According to HSE06, Rb₂PdI₅Br (Fmm2, No. 42) has a calculated smallest direct band-gap energy E_g,dir of 1.15 eV. At the HSE06 level, LaCrOSe₂ (Pnma, No. 62) shows a calculated smallest direct band-gap energy E_g,dir of 1.74 eV. At the HSE06 level, Ba₂LaNbO₆ (C2/m, No. 12) shows a calculated smallest direct band-gap energy E_g,dir of 4.67 eV. According to HSE06, Ag4BaS3 (P4/mmm) has a calculated smallest direct band-gap energy E_g,dir of 1.02 eV. According to HSE06, tetragonal TlInTe₂ has a calculated smallest direct band-gap energy E_g,dir of 1.21 eV, a ρ_calc of 7.01 g/cm^3 and a decomposition energy (negative if stable) of -76 meV/atom. At the r2SCANh level, Sc3AlO6 (Ia-3) shows a calculated smallest direct band-gap energy E_g,dir of 4.58 eV and a ρ_calc of 3.89 g/cm^3. At the PBE level, BaCaDy₂Se₄S (Cmc2₁, No. 36) (remark: 4f levels left out) shows a calculated smallest direct band-gap energy E_g,dir of 1.48 eV. According to r2SCAN+U, KBiTi₂O₆ (Pmm2, No. 25) has a calculated smallest direct band-gap energy E_g,dir of 3.66 eV. As measured, K0.5Bi0.5TiO3 (alloy, P4mm) has an optical gap of 3.01 eV (ceramic, direct-gap Tauc plot, UV-visible Tauc plot). At the HSE06 level, La3LuO4Br4 (P4mm) shows a calculated smallest direct band-gap energy E_g,dir of 5.47 eV, a ρ_calc of 5.76 g/cm^3 and a decomposition energy (negative if stable) of 17 meV/atom. According to HSE06, Ra₂PaSbO₆ (R-3, No. 148) has a calculated smallest direct band-gap energy E_g,dir of 3.22 eV. At the HSE06 level, CuMn2GaTe4 (I-42m) shows a calculated smallest direct band-gap energy E_g,dir of 2.01 eV. According to HSEsol, LiSrBi (Pnma) has a calculated smallest direct band-gap energy E_g,dir of 1.01 eV, a ρ_calc of 5.99 g/cm^3 and a decomposition energy (negative if stable) of -83 meV/atom. At the HSE06 level, Cu₃TaTe₄ (P-43m, No. 215) shows a calculated smallest direct band-gap energy E_g,dir of 2.32 eV and a ρ_calc of 6.70 g/cm^3. According to HSE06, BaCaCdP2 (Cmc21) has a calculated smallest direct band-gap energy E_g,dir of 1.64 eV, a ρ_calc of 4.39 g/cm^3 and a decomposition energy (negative if stable) of 42 meV/atom. According to HSE06, Li₂SnF₆ (R-3, No. 148) has a calculated smallest direct band-gap energy E_g,dir of 7.69 eV. At the r2SCANh level, SrCdBiH (R-3m, No. 166) shows a calculated smallest direct band-gap energy E_g,dir of 0.93 eV and a ρ_calc of 6.22 g/cm^3. According to HSEsol, Cs₂AgI₃ (Pnma, No. 62) has a calculated smallest direct band-gap energy E_g,dir of 3.69 eV, a calculated SOC-corrected band gap of 3.42 eV, a ρ_calc of 4.62 g/cm^3 and a decomposition energy (negative if stable) of -20 meV/atom. According to HSE06, Na₂Al₃Ti₂O₉ (Cm, No. 8) has a calculated smallest direct band-gap energy E_g,dir of 2.04 eV. According to HSEsol, Li₄Sr₃Ge₂N₆ (C2/m, No. 12) has a calculated smallest direct band-gap energy E_g,dir of 3.44 eV, a ρ_calc of 4.52 g/cm^3 and a decomposition energy (negative if stable) of 33 meV/atom. According to r2SCAN+U, NaMn₂F₆ (Cmmm, No. 65) has a calculated smallest direct band-gap energy E_g,dir of 0.75 eV. At the r2SCANh level, hexagonal antiperovskite Ba₃SbN shows a calculated smallest direct band-gap energy E_g,dir of 1.60 eV, a calculated SOC-corrected band gap of 1.49 eV, a ρ_calc of 5.46 g/cm^3 and a decomposition energy (negative if stable) of -133 meV/atom. At the HSE06 level, KAgF₂ (R-3m, No. 166) shows a calculated smallest direct band-gap energy E_g,dir of 3.83 eV. At the r2SCAN level, NaPuF₄ (P3, No. 143) shows a calculated smallest direct band-gap energy E_g,dir of 0.87 eV. At the r2SCAN level, MnTaO4 (I41md) shows a calculated smallest direct band-gap energy E_g,dir of 1.00 eV.